Within DFT (PBEsol), La4AgAuCu2Se8 in P2 (+3% uniaxial strain along [010]) is found to have a volume of 24 Å³/atom. Within vdW-DF-cx, InSe (indium(II) selenide) in P63/mmc, No. 194 is found to have an electronic DOS in a window of about ±0.2 eV centered on the Fermi energy of 0.332 states/eV per atom, a Fermi velocity averaged over the Fermi surface of 7.598 10⁵ m/s, a GH of 24.74 GPa, a VRH-averaged elastic modulus E of 64.00 GPa, a total energy with respect to the R3m structure of 32.39 meV per atom and a Voigt-Reuss-Hill Poisson ratio ν_VRH of 0.293. Within optB88-vdW, Zn3P2 (trizinc diphosphide) in Pn-3m, No. 224 (remark: doubtful: it includes the strain energy of another functional's geometry) is found to have a formation energy per atom of 0.0 eV per atom. In experiments on Zn3P2 (P42/nmc), the formation enthalpy is -38 kcal/mol, or -0.33 eV/atom (298 K). Within r2SCAN meta-GGA, HfTiSi2 in Pmmm is found to have a volume of 16 Å³/atom. orthorhombic tridymite (silicon(IV) oxide) in C2221, No. 20 was studied in r2SCAN meta-GGA, where its calculated E_gap equals 6.2 eV. Measurements on SiO2 (phase not stated) find a band gap of 8.8 eV (approximate value). β-Si3N4 in P63/m (-2% biaxial strain in the (10-10) plane) was studied in GFN1-xTB (tight binding), where its calculated E_gap equals 4.8 eV. Experimentally, unstrained Si3N4 (amorphous) has a band gap of 5.0 eV (298 K). Hf3P2Se2S in Amm2, No. 38 (P = 3 GPa) was studied in DFT (PBE), where its volume equals 20 Å³/atom. Within PET-OMat-S (machine-learned potential), In3Ga in Cmmm (remark: without LO-TO splitting) is found to have a highest optical phonon frequency at Γ of 119 cm^-1. AlCuAg2 in C2/c, No. 15 was studied in EAM (force field), where its compression modulus equals 122 GPa. Na4MnN2S in P4/mmm was studied in SCAN, where its calculated E_gap equals 0.0 eV. Within revPBE, Li2WO4 in Fd-3m is found to have a calculated E_gap of 4.7 eV. When Li2WO4 (R-3) is measured, the optical gap is 4.1 eV (direct allowed Tauc fit, UV-Vis Kubelka-Munk Tauc plot). HgLi2I4 in I-4, No. 82 was studied in DFT (PBE), where its directional harmonic mean hole mass ⟨1/mh*⟩⁻¹ equals 0.794 mₑ.